Simulation summary

Compound & Case & Functional & Remark & Result \\
\hline
wurtzite AlN alloyed with B and Lu at 8.33% and 8.33% of the cation sites, respectively & stress-free, one quasi-random Al40B4Lu4N48 cell, lowest unconstrained path found for polarization reversal in 48 formula units & DFT-r2SCAN & not checked against measurements & polarization switching barrier 74.2 meV per formula unit \\
gadolinium-doped ZrO2 in the polar Pca2_1 phase, Gd on 6.25% of cation sites with compensating V_O on 1.56% of O sites & (111) film at 0% biaxial strain, one quasi-random Zr30Gd2O63 cell, uniform polarization reversal with oxygen crossing the cation planes, through Pbcm & HSE06 on r2SCAN+rVV10 geometries & not checked against measurements & polarization switching barrier 179.0 meV per formula unit \\
wurtzite AlN alloyed with Mg and Si at 8.33% and 8.33% of the cation sites, respectively & stress-free, one quasi-random Al40Mg4Si4N48 cell, lowest unconstrained path found for polarization reversal in 48 formula units & DFT-r2SCAN & not checked against measurements & polarization switching barrier 82.8 meV per formula unit \\
lanthanum-doped Hf0.5Zr0.5O2 in the polar Pca2_1 phase, La on 6.25% of cation sites with compensating V_O on 1.56% of O sites & (111) film at +1% biaxial strain, one quasi-random Hf15Zr15La2O63 cell, uniform polarization reversal through the tetragonal structure & r2SCAN+rVV10 & not checked against measurements; the tetragonal structure is no minimum here, so the path may pass by others & polarization switching barrier 59.8 meV per formula unit; ΔE(reversed − initial), same dopant site occupancy 39.7 meV per formula unit; c-axis spontaneous polarization, half the polarization change on switching 45.2 μC/cm2; projection of the spontaneous electric polarisation onto the film normal 26.0 μC/cm2 \\
aluminum-doped ZrO2 in the polar Pca2_1 phase, Al on 6.25% of cation sites with compensating V_O on 1.56% of O sites & (111) film at -1% biaxial strain, one quasi-random Zr30Al2O63 cell, uniform polarization reversal with oxygen crossing the cation planes, through Pbcm & DFT-r2SCAN & not checked against measurements; the polar phase is strongly distorted & polarization switching barrier 134.4 meV per formula unit; ΔE(reversed − initial), same dopant site occupancy 14.6 meV per formula unit; c-axis spontaneous polarization, half the polarization change on switching 75.5 μC/cm2 \\
wurtzite AlN alloyed with Ca and Zr at 12.5% and 12.5% of the cation sites, respectively & stress-free, one quasi-random Al36Ca6Zr6N48 cell, lowest unconstrained path found for polarization reversal in 48 formula units & r2SCAN+rVV10 & not checked against measurements & polarization switching barrier 54.4 meV per formula unit \\
wurtzite GaN alloyed with Mg and Si at 12.5% and 12.5% of the cation sites, respectively & stress-free, one quasi-random Ga36Mg6Si6N48 cell, lowest unconstrained path found for polarization reversal in 48 formula units & DFT (LDA) & not checked against measurements & polarization switching barrier 98.7 meV per formula unit \\
wurtzite Zn0.67Mg0.33O alloyed with Be at 8.33% of the cation sites & stress-free, one quasi-random Zn28Mg16Be4O48 cell, uniform polarization reversal through the layered hexagonal structure & r2SCAN+rVV10 & not checked against measurements & polarization switching barrier 73.6 meV per formula unit; ΔE(reversed − initial), same dopant site occupancy -1.2 meV per formula unit; c-axis spontaneous polarization, half the polarization change on switching 84.4 μC/cm2 \\
wurtzite Al0.67Sc0.33N alloyed with Ga at 8.33% of the cation sites & (0001) film at +2% biaxial strain, one quasi-random Al28Sc16Ga4N48 cell, lowest unconstrained path found for polarization reversal in 48 formula units & DFT-r2SCAN & not checked against measurements & polarization switching barrier 57.7 meV per formula unit \\
polar Pca2₁ phase of ZrO2 with 6.25 cat.% Si & stress-free, one quasi-random Zr30Si2O64 cell, uniform polarization reversal with the polar and spacer layers swapping roles & DFT (LDA) & not checked against measurements & polarization switching barrier 12.1 meV per formula unit; ΔE(reversed − initial), same dopant site occupancy 0.0 meV per formula unit; c-axis spontaneous polarization, half the polarization change on switching 43.5 μC/cm2 \\
wurtzite GaN alloyed with La at 8.33% of the cation sites & (0001) film at -2% biaxial strain, one quasi-random Ga44La4N48 cell, uniform polarization reversal through the layered hexagonal structure & DFT-PBEsol & not checked against measurements & polarization switching barrier 522.4 meV per formula unit; ΔE(reversed − initial), same dopant site occupancy 0.9 meV per formula unit; c-axis spontaneous polarization, half the polarization change on switching 134.6 μC/cm2 \\
polar Pca2₁ phase of ZrO2 with 3.12 cat.% C & stress-free, one quasi-random Zr31CO64 cell, uniform polarization reversal through the tetragonal structure & DFT-PBEsol & not checked against measurements & polarization switching barrier 80.3 meV per formula unit; ΔE(reversed − initial), same dopant site occupancy 0.0 meV per formula unit; c-axis spontaneous polarization, half the polarization change on switching 51.8 μC/cm2 \\
orthorhombic Pca2_1 ZrO2 with Gd and Ga on 3.12% and 3.12% of the cation sites and compensating V_O on 1.56% of the O sites & stress-free, one quasi-random Zr30GdGaO63 cell, uniform polarization reversal with oxygen crossing the cation planes, through Pbcm & DFT-PBEsol & not checked against measurements & polarization switching barrier 120.6 meV per formula unit; ΔE(reversed − initial), same dopant site occupancy 3.5 meV per formula unit; c-axis spontaneous polarization, half the polarization change on switching 67.6 μC/cm2 \\
polar Pca2₁ phase of Hf0.5Zr0.5O2 with 6.25 cat.% Ce & (111) film at -3% biaxial strain, one quasi-random Hf15Zr15Ce2O64 cell, uniform polarization reversal with the polar and spacer layers swapping roles & r2SCAN+rVV10 & not checked against measurements & polarization switching barrier 19.6 meV per formula unit; ΔE(reversed − initial), same dopant site occupancy -1.6 meV per formula unit; c-axis spontaneous polarization, half the polarization change on switching 54.7 μC/cm2; projection of the spontaneous electric polarisation onto the film normal 33.1 μC/cm2 \\
cation–anion codoped Pca2₁ ZrO2 (La on 3.12% of cation sites, F on 1.56% of anion sites) & stress-free, one quasi-random Zr31LaO63F cell, uniform polarization reversal with oxygen crossing the cation planes, through Pbcm & HSE06 on r2SCAN+rVV10 geometries & not checked against measurements & polarization switching barrier 158.9 meV per formula unit \\
Al-substituted polar orthorhombic ZrO2 with Al on 6.25% of cation sites, having compensating vacancies on 1.56% and uncompensated vacancies on 1.56% of its O sites & stress-free, one quasi-random Zr30Al2O62 cell, lowest unconstrained path found for polarization reversal in 32 formula units & HSE06 on r2SCAN+rVV10 geometries & not checked against measurements; the saddle is unconfirmed; a path that begins at a vacancy wasn't tried & polarization switching barrier 72.4 meV per formula unit \\
scandium-doped Hf0.5Zr0.5O2 in the polar Pca2_1 phase, Sc on 6.25% of cation sites with compensating V_O on 1.56% of O sites & (001) film at -2% biaxial strain, one quasi-random Hf15Zr15Sc2O63 cell, uniform polarization reversal with the polar and spacer layers swapping roles & DFT (LDA) & not checked against measurements & polarization switching barrier 49.0 meV per formula unit; ΔE(reversed − initial), same dopant site occupancy 19.6 meV per formula unit; c-axis spontaneous polarization, half the polarization change on switching 57.1 μC/cm2 \\
wurtzite AlN alloyed with La at 25% of the cation sites & stress-free, one quasi-random Al36La12N48 cell, lowest unconstrained path found for polarization reversal in 48 formula units & r2SCAN+rVV10 & not checked against measurements & polarization switching barrier 51.6 meV per formula unit \\
polar orthorhombic (Pca21) Hf0.5Zr0.5O2 with Gd on 3.12% of the cation sites and Ta on 3.12% of the cation sites & stress-free, one quasi-random Hf15Zr15GdTaO64 cell, lowest unconstrained path found for polarization reversal in 32 formula units & HSE06 on r2SCAN+rVV10 geometries & not checked against measurements & polarization switching barrier 49.9 meV per formula unit \\
noncentrosymmetric orthorhombic Pca2₁ polymorph of Hf0.5Zr0.5O2 & (001) film at +1% biaxial strain, one quasi-random Hf16Zr16O64 cell, lowest unconstrained path found for polarization reversal in 32 formula units & DFT-PBEsol & not checked against measurements; the path passes a structure below both polar states; the saddle is unconfirmed & polarization switching barrier 21.9 meV per formula unit \\
wurtzite GaN alloyed with Sc at 8.33% of the cation sites & (0001) film at -2% biaxial strain, one quasi-random Ga44Sc4N48 cell, lowest unconstrained path found for polarization reversal in 48 formula units & DFT-r2SCAN & not checked against measurements & polarization switching barrier 112.9 meV per formula unit \\
cation–anion codoped Pca2₁ HfO2 (Al on 6.25% of cation sites, F on 3.12% of anion sites) & stress-free, one quasi-random Hf30Al2O62F2 cell, uniform polarization reversal with the polar and spacer layers swapping roles & r2SCAN+rVV10 & not checked against measurements & polarization switching barrier 68.2 meV per formula unit; ΔE(reversed − initial), same dopant site occupancy 31.9 meV per formula unit; c-axis spontaneous polarization, half the polarization change on switching 46.0 μC/cm2 \\
50% Zr-substituted polar orthorhombic HfO2 (Pca21) with layer-by-layer dopant filling of adjacent cation planes normal to a & stress-free, Hf16Zr16O64 cell, uniform polarization reversal with the polar and spacer layers swapping roles & r2SCAN+rVV10 & not checked against measurements; another path to the same state is lower & polarization switching barrier 99.3 meV per formula unit \\
wurtzite Al0.67Sc0.33N alloyed with Lu at 4.17% of the cation sites & stress-free, one quasi-random Al30Sc16Lu2N48 cell, lowest unconstrained path found for polarization reversal in 48 formula units & DFT-r2SCAN & not checked against measurements & polarization switching barrier 60.0 meV per formula unit \\
wurtzite GaN with Lu on 16.7% of the cation sites & (0001) film at +2% biaxial strain, one quasi-random Ga40Lu8N48 cell, uniform polarization reversal through the layered hexagonal structure & r2SCAN+rVV10 & not checked against measurements & polarization switching barrier 359.1 meV per formula unit; ΔE(reversed − initial), same dopant site occupancy 0.6 meV per formula unit; c-axis spontaneous polarization, half the polarization change on switching 114.3 μC/cm2 \\
wurtzite AlN alloyed with Sc at 29.2% of the cation sites & stress-free, one quasi-random Al34Sc14N48 cell, uniform polarization reversal through the layered hexagonal structure & DFT (LDA) & not checked against measurements & polarization switching barrier 64.8 meV per formula unit; ΔE(reversed − initial), same dopant site occupancy 2.1 meV per formula unit \\
aluminum-doped HfO2 in the polar Pca2_1 phase, Al on 6.25% of cation sites with compensating V_O on 1.56% of O sites & (111) film at -1% biaxial strain, one quasi-random Hf30Al2O63 cell, uniform polarization reversal with oxygen crossing the cation planes, through Pbcm & DFT-r2SCAN & not checked against measurements & polarization switching barrier 161.3 meV per formula unit; ΔE(reversed − initial), same dopant site occupancy 11.1 meV per formula unit; c-axis spontaneous polarization, half the polarization change on switching 73.1 μC/cm2 \\
wurtzite GaN with B on 16.7% of the cation sites & stress-free, one quasi-random Ga40B8N48 cell, lowest unconstrained path found for polarization reversal in 48 formula units & DFT-PBEsol & not checked against measurements & polarization switching barrier 107.8 meV per formula unit \\
polar orthorhombic (Pca21) HfO2 with Ga on 12.5% of the cation sites and Nb on 12.5% of the cation sites & stress-free, one quasi-random Hf24Ga4Nb4O64 cell, uniform polarization reversal with oxygen crossing the cation planes, through Pbcm & r2SCAN+rVV10 & not checked against measurements & polarization switching barrier 140.3 meV per formula unit; ΔE(reversed − initial), same dopant site occupancy 3.3 meV per formula unit; c-axis spontaneous polarization, half the polarization change on switching 79.1 μC/cm2 \\
wurtzite AlN alloyed with Mg and Hf at 12.5% and 12.5% of the cation sites, respectively & stress-free, one quasi-random Al36Mg6Hf6N48 cell, lowest unconstrained path found for polarization reversal in 48 formula units & r2SCAN+rVV10 & not checked against measurements & polarization switching barrier 66.2 meV per formula unit \\
polar orthorhombic (Pca21) Hf0.5Zr0.5O2 with In on 6.25% of the cation sites and Ta on 6.25% of the cation sites & stress-free, one quasi-random Hf14Zr14In2Ta2O64 cell, uniform polarization reversal with the polar and spacer layers swapping roles & DFT-PBEsol & not checked against measurements; another path to the same state is lower & polarization switching barrier 81.0 meV per formula unit \\
ZrO2 doped with 12.5% Ta (cation-site basis) in the polar orthorhombic Pca2_1 phase, with 3.12% cation vacancies (cation-site basis) as charge compensation & stress-free, one quasi-random Zr27Ta4O64 cell, uniform polarization reversal with oxygen crossing the cation planes, through Pbcm & HSE06 on r2SCAN+rVV10 geometries & not checked against measurements & polarization switching barrier 154.4 meV per formula unit \\